Calculated properties

DFT (r2SCAN) predicts that a Bi2Ge2O7(010) slab [No. 12] (terminated by Bi over 2 O) has an isotropic surface stress f (tensile positive) of 1.2 N/m.
DFT (r2SCAN) gives the (10-11) surface of Ba3Al5 [P63/mmc] (ending in half a plane of Ba over Ba and Al) an isotropic surface stress f (tensile positive) of 0.6 N/m.
DFT (r2SCAN) gives a Zn3Pt4Mn(101) slab [No. 139] (terminated by half a layer of Zn over Pt, Zn, Pt and Mn) an isotropic surface stress f (tensile positive) of 1.8 N/m.
DFT (r2SCAN) gives a RuYO4(001) slab [No. 14] (terminated by O over Y) an isotropic surface stress f (tensile positive) of 0.9 N/m.
DFT (r2SCAN) predicts that a Rh5B4(0001) slab [No. 194] (terminated by Rh over B) has an isotropic surface stress f (tensile positive) of 3.7 N/m.
DFT (r2SCAN) predicts that a hexagonal cobalt monoselenide(0001) slab (terminated by half a layer of Se over Co) has an isotropic surface stress f (tensile positive) of 0.8 N/m.
DFT (r2SCAN) predicts that a thorium heptaphosphide(010) slab [No. 19] (terminated by P over half a layer of P and 3 P) has an isotropic surface stress f (tensile positive) of 1.1 N/m.
r²SCAN+rVV10 gives a rhombohedral cesium trichlorogermanate(11-20) slab (terminated by Cl over CsGeCl) an isotropic surface stress f (tensile positive) of 0.1 N/m.
DFT (r2SCAN) gives a Cu2GeO3(010) slab [No. 9] (terminated by O over Cu) an isotropic surface stress f (tensile positive) of 0.3 N/m.
DFT (r2SCAN) predicts that a Zr8ON2(100) slab [No. 12] (terminated by half a layer of O over Zr3N) has an isotropic surface stress f (tensile positive) of 1.3 N/m.
DFT (r2SCAN) gives a NiTa4P(001) slab [No. 124] (terminated by half a layer of NiP over 4 Ta) an isotropic surface stress f (tensile positive) of 2.5 N/m.
r²SCAN+rVV10 gives the (510) surface of SbF5 [C2/c] (ending in F (out of 5 F) over 2 F (out of 5 F), 3 F (out of 5 F), 2 Sb, 4 F (out of 5 F) and 5 F) an isotropic surface stress f (tensile positive) of -0.1 N/m.
DFT (r2SCAN) gives a Ga2Ca3P4(10-1) slab [No. 15] (terminated by Ga over CaP) an isotropic surface stress f (tensile positive) of 0.3 N/m.
r²SCAN+rVV10 predicts that the (110) surface of Pr4Bi3 [I-43d] (ending in half a plane of Pr over Bi) has an isotropic surface stress f (tensile positive) of 0.4 N/m.
DFT (r2SCAN) predicts that a Ni3Fe(10-11) slab [No. 194] (terminated by FeNi over 2 Ni) has an isotropic surface stress f (tensile positive) of 2.1 N/m.
DFT (r2SCAN) predicts that a Pb2NaIO6(10-1) slab [No. 14] (terminated by O over O and O) has an isotropic surface stress f (tensile positive) of -0.1 N/m.
r²SCAN+rVV10 predicts that a SnMgCu2Te4(100) slab [No. 111] (terminated by half a layer of CuSn over 2 Te) has an isotropic surface stress f (tensile positive) of 0.8 N/m.
DFT (r2SCAN) gives a (001) slab of lautite (CuAsS) [No. 62] (terminated by S over As) an isotropic surface stress f (tensile positive) of -0.7 N/m.
DFT (r2SCAN) predicts that an ordered Hf0.5Ti0.5O2(010) slab [No. 13] (terminated by 2 O over Hf) has an isotropic surface stress f (tensile positive) of 2.3 N/m.
DFT (r2SCAN) gives a GaIrEr(001) slab [No. 62] (terminated by Er over Ir) an isotropic surface stress f (tensile positive) of 1.0 N/m.
r²SCAN+rVV10 predicts that a SbN2F5(010) slab [No. 71] (terminated by 2 F over N) has an isotropic surface stress f (tensile positive) of 0.0 N/m.
r²SCAN+rVV10 gives a ScAuBaTe3(100) slab [No. 11] (terminated by Au over Te) an isotropic surface stress f (tensile positive) of 0.2 N/m.
DFT (r2SCAN) gives the (120) surface of YBO2Te [Cmc21] (ending in Te (out of YTe) over O, B, Y (out of YTe) and O) an isotropic surface stress f (tensile positive) of 0.4 N/m.
DFT (r2SCAN) gives a Cr3NiAg2Se8(0001) slab [No. 166] (terminated by half a layer of Ni over Ag) an isotropic surface stress f (tensile positive) of -0.4 N/m.